A defect pair of the carbon self-interstitial and magnesium at the silicon position (C_{i}–Mg_{Si}) in 4H-SiC (4H polytype, charge +1, spin 1/2, on the quasi-cubic site of Si, about Cs symmetry, nucleus: Si with 4 C at 1.88 to 1.91 Å, 2.39 Å from the atom with the most spin) was studied in DD-PBE0 on HSE06 geometries, where its site spin magnetisation (Voronoi-cell integration) equals 0.041 electrons. Within r2SCAN on HSE06 geometries, a defect pair of tungsten at the hafnium position and barium at the hafnium position (W_{Hf}–Ba_{Hf}) in monoclinic HfO2 (charge -2, spin 1, about C1 symmetry, nucleus: Hf with 7 O at 2.05 to 2.25 Å, 3.46 Å from the atom with the most spin) is found to have a site spin magnetisation (Voronoi-cell integration) of 0.005 electrons.